We ran r2SCAN meta-GGA on Mg$_5$(AsO$_4$)$_3$F (space group P6$_3$/m, No. 176) and found that its magnetic moment per atom is 0.00 μB per atom.
When Ag$_2$HgI$_4$ (space group P-42m, No. 111) is calculated with r2SCAN+rVV10, the lowest optical phonon frequency at Γ is 20 cm-1 and the maximum zone-center phonon frequency with LO-TO splitting is 129 cm-1.
When omega-Hf(20-21) surface is calculated with r2SCAN meta-GGA, the E$_{surf}$ is 2.03 J m⁻².
We ran r2SCAN meta-GGA on Bi2SiO5 (space group Cmc21) and found that its formation energy is -1.99 eV atom⁻¹.